DFT results

Crystal	Symmetry	Theory	Real part ε1 of the complex permittivity for 633 nm light	Imaginary dielectric function ε2(633 nm)
Pt7Cu2	P-31m, #162	DFT (r2SCAN)	-19	20
NiRhGa2	P4/mmm, #123	DFT (r2SCAN)	-0.92	12
MgAg4Sb	C2/m, #12	DFT (r2SCAN)	-16	21
Ca2Rh5GaB2	P4/mbm, #127	DFT (r2SCAN)	2.8	16
Zr5BN4	I4/m, #87	DFT (r2SCAN)	-2.4	5.2
Zr3Rh2Pd	P4/mmm, #123	DFT (r2SCAN)	-6.7	9.9
CaPd6Bi4	P-6m2, #187	DFT (r2SCAN)	-5.4	12
ScPd8Al2	Immm	DFT (r2SCAN)	-2.7	20
CdSnBi2	I-42d	r2SCAN+rVV10	9.5	11
YNiPt	P-62m, #189	DFT (r2SCAN)	-1.2	22
Sc4C2BiSb	P-6m2, #187	DFT (r2SCAN)	3.7	13
Ba3Pd6In5	Immm, #71	DFT (r2SCAN)	-4.9	12
Pd3AuZn4	P4/mmm, #123	DFT (r2SCAN)	-10	6.4
La8C3NCl4	R-3m, #166	DFT (r2SCAN)	1.1	4.3
CuIn3As2Se2	P-4m2, #115	r2SCAN+rVV10	11	5.1
Cu3Ag	C2/c, #15	DFT (r2SCAN)	-10	6.2
La3NiGa3Ge2	P-62m	DFT (r2SCAN)	5.5	29
Sr2PdCu4Sb3	P-4m2	DFT (r2SCAN)	6.2	16
In2GaSe4	I-42m, #121	r2SCAN+rVV10	5.9	0.88
Pt4GaGe	P4/mmm	DFT (r2SCAN)	-6.6	23
Ba2PdAg3Sb4	P-4m2, #115	r2SCAN+rVV10	4.0	5.9
MgPt5Te	P4/mmm, #123	DFT (r2SCAN)	-15	35
Er5Ni3Al3Ge4	Pmmn, #59	DFT (r2SCAN)	4.2	22
ScCu6In6	Immm, #71	DFT (r2SCAN)	1.4	27
Ca2Ir2ZnSn3	Cm, #8	DFT (r2SCAN)	-0.23	12
VNiPt	Pmmn	DFT (r2SCAN)	7.9	36
Mg3Ga2Al3	P63/mmc, #194	DFT (r2SCAN)	-29	38
Y4C2TeSe	P-6m2, #187	DFT (r2SCAN)	9.9	6.6
BaSrPdCu	R3m, #160	r2SCAN+rVV10	-1.6	7.7
Hf2ZrTiN	P4/mmm, #123	DFT (r2SCAN)	1.6	21
SrAl	R-3m, #166	r2SCAN+rVV10	-3.8	15
YAu4Bi	F-43m, #216	DFT (r2SCAN)	0.61	33